Computed values

According to PET-MAD-S 1.6 (machine-learned potential), C1 Ru1 Zr2 in P6₃/mmc, hexagonal has an E_form of -0.60 eV atom⁻¹.

Experiment gives HfB2 (P6/mmm) a formation enthalpy of -328.9 kJ/mol (hexagonal, 298 K). According to PET-MAD-S 1.6 (machine-learned potential), AlB2-type HfB₂ in P6/mmm, hexagonal has an E_form of -1.08 eV atom⁻¹.

According to PET-OMat-S (machine-learned potential), ordered Zr₀.₇₅Ti₀.₂₅N in Pm3̄m, cubic has an E_form of -1.76 eV atom⁻¹.

At the PET-OMAD-S (machine-learned potential) level, NbVIr6 in Fm-3m shows an E_form of -0.53 eV atom⁻¹.

According to optB86b-vdW, N2 Ta1 W1 in P3m1, trigonal (remark: doubtful: it includes the strain energy of another functional's geometry) has an E_form of -0.51 eV atom⁻¹.

At the DFT (r2SCAN) level, Ti2InC in P63/mmc shows an E_form of -0.83 eV atom⁻¹.

According to PET-OMAD-S (machine-learned potential), C2 Hf1 Ta1 in R3̄m, rhombohedral has an E_form of -0.91 eV atom⁻¹.

At the LAK level, O4 Si1 Ti1 in F4̄3m, cubic shows an E_form of -3.13 eV atom⁻¹.